| compound | symmetry | case | functional | remark | formation energy [eV] |
|---|---|---|---|---|---|
| Sn4Ge9Si3 | P1 | neutral point defect V_Ge (site 3 of 9), 32-atom cell, from the pure elements | DFT (PBEsol) | doubtful | 1.34 |
| BeZn3SeTe3 | Cm | neutral point defect V_Se, 32-atom cell, from the pure elements | DFT (PBEsol) | - | 3.55 |
| KBaVF6 | P3m1 | neutral point defect Cu_i, 27-atom cell, from the pure elements | hybrid DFT (HSE06) | doubtful: it includes the strain energy of another functional's geometry | 3.54 |
| Y8As4P3S | R-3m | neutral point defect V_Y (next to 3 As, 2 P and 1 S), 32-atom cell, from the pure elements | mBEEF | doubtful: it includes the strain energy of another functional's geometry | 5.44 |